DFT results

We ran r2SCAN+rVV10 on Rb2LiVI6 (space group C2/m) (remark: the magnetic order is undecided) and found that its magnetization M is 0.00 μ_B/atom.